First-principles data

With RPBE+D3, we obtain for the (010) Ga$_{3}$PAs$_{2}$ surface (No. 44) (5.9 Å thick film) a surface energy γ of 0.8 J/m^2.
With MACE-MPA-0 (machine-learned potential), we obtain for the (11-20) HgAs$_{2}$O$_{6}$ surface (No. 162) (7.4 Å thick film) a surface energy γ of 0.4 J/m^2.
With SevenNet-l3i5 (machine-learned potential), we obtain for the (11-20) surface of KNaF2 (R-3m) (5.2 Å film) a surface energy γ of 0.5 J/m^2.
Calculations on the (0001) surface of NbCo3 (P63/mmc) (8.3 Å film) with WC (remark: doubtful: it includes the strain energy of another functional's geometry) yield a surface energy γ of 3.0 J/m^2.
Calculations on the (100) RhLaGe$_{3}$ surface (No. 107) (6.6 Å thick film) with PBEsol yield a surface energy γ of 1.1 J/m^2.
With PBE, we obtain for the (010) NiFeB$_{2}$ surface (No. 31) (15.3 Å thick film) (remark: doubtful: it includes the strain energy of another functional's geometry) a surface energy γ of 2.4 J/m^2.
With PBEsol, we obtain for the (11-20) AlGa$_{2}$In$_{2}$P$_{5}$ surface (No. 160) (7.9 Å thick film) a surface energy γ of 0.7 J/m^2.
With PBE, we obtain for the (001) rock-salt hafnium(III) nitride surface (4.5 Å thick film) a surface energy γ of 1.5 J/m^2.
Calculations on the (110) L10 PtCo surface (7.5 Å thick film) with EAM (force field) yield a surface energy γ of 2.6 J/m^2.
Calculations on the (110) zinc-blende copper monochloride surface (17.3 Å thick film) with PBE (remark: doubtful: the cells may differ in a second way, such as a distortion that only some of them made, so their differences needn't come from the stated change) yield a surface energy γ of -0.3 J/m^2.
Calculations on the (100) GaTiSb surface (No. 43) (5.3 Å thick film) with PBEsol yield a surface energy γ of 0.9 J/m^2.
Calculations on the (10-10) surface of ScOs2 (P63/mmc) (13.4 Å film) with r2SCAN yield a surface energy γ of 2.6 J/m^2.
With optB86b-vdW, we obtain for the (100) ZrCo$_{2}$Si$_{2}$ surface (No. 139) (5.6 Å thick film) (remark: doubtful: it includes the strain energy of another functional's geometry) a surface energy γ of 2.9 J/m^2.
With PW91, we obtain for the (001) selenium monosulfide surface (No. 123) (8.2 Å thick film) (remark: doubtful: it includes the strain energy of another functional's geometry) a surface energy γ of 0.0 J/m^2.
With r2SCAN, we obtain for the (100) silver(I) sulfide surface (No. 63) (4.6 Å thick film) (remark: doubtful: it includes the strain energy of another functional's geometry) a surface energy γ of 0.3 J/m^2.
With PBE, we obtain for the (100) face of ScTaGa2Si2 (C2) (film thickness 6.7 Å) (remark: doubtful: the cell's symmetry or starting geometry may have kept it from a lower structure) a surface energy γ of 1.2 J/m^2.